| compound | case | theory | remark | quadrupole coupling C_Q of ²H [MHz] | field-gradient asymmetry η |
|---|---|---|---|---|---|
| a-InGaZnO4 (cooling rate 3 K/ps) | H atom (of a hydroxyl; nearest O at 1.021 and 1.49 Å; its O has In at 2.19 Å (which has 6 O), In at 2.21 Å (6 O), In at 2.26 Å (6 O)) at interstitial H (charge +1; as a hydroxyl; nearest metals Ga at 2.5 Å, Ga at 2.6 Å, In at 2.6 Å, In at 2.7 Å and In at 2.7 Å) | HSE06 on r²SCAN geometries | such values missed their lab check, which had only other elements; a learned potential made the glass | 0.145 | 0.08 |